At the HSE06@PBE level, ZrHf2O6 [C222] shows a calculated band gap of 6.06 eV.